First-principles data

[r²SCAN] K2GeBr6 (I4/m) (remark: doubtful): m_h* (harmonic average over directions) = 1.401 m_0
[r²SCAN+D4] C18H10Te2 (P2_1/c) (remark: without LO-TO splitting): highest-frequency Γ mode without LO–TO splitting = 3203 cm-1